Computed values

- monoclinic AgMnO4 (#14), (010) surface plane, thickness t = 12.5 Å: HSE12s calculated band gap 1.6 eV
- Nb2FePtSn2 (I-42d): WC calculated band gap 0.5 eV
- monoclinic InAu2SnBi (#12), (010) surface plane, thickness t = 8.9 Å: r²SCAN calculated band gap 0.0 eV
- TaPd6Cu5, slab model of the (010) surface, thickness ≈ 12 Å, indexed as {110} in the underlying tetragonal cell, Ni substituted for the outermost Cu: DFT-LDA calculated band gap 0.0 eV
- cubic AgAuPdSn (#216), (110) surface plane, thickness t = 13.8 Å: HISS calculated band gap 0.0 eV
- Mg8Bi (I4/mmm), (101) surface, 12.1 Å film: HSE calculated band gap 0.0 eV
- tetragonal Hf3In4 (#127), (110) surface plane, thickness t = 14.3 Å: HSE12 calculated band gap 0.0 eV
- NbNi3 (Pmmn): HSE calculated band gap 0.0 eV
- monoclinic In5Cl3I2 (#12), (010) surface plane, thickness t = 7.2 Å: EV93 (remark: doubtful: the cell's symmetry or starting geometry may have kept it from a lower structure) calculated band gap 1.6 eV
- monoclinic Hf2ScRu4In (#10): HSE calculated band gap 0.0 eV
- tetragonal BaSe2S (#113), (100) surface plane, thickness t = 10.6 Å: HSE calculated band gap 2.0 eV
- tetragonal FeTi2Si2 (#127), (100) surface plane, thickness t = 9.0 Å: PBEsol+DMFT calculated band gap 0.0 eV
- Zr3CoNi2Al3 (P-62m), (10-10) surface, 5.9 Å film: r²SCAN calculated band gap 0.0 eV
- orthorhombic PtAg2Cu3 (#47): r2SCAN+SOC calculated band gap 0.0 eV
- Zr2CoNiSb2 (I-42d), (110) surface, 6.4 Å film: HISS calculated band gap 0.0 eV
- pyrite-type GeN2, (001) surface plane, thickness t = 9.4 Å: r²SCAN calculated band gap 1.5 eV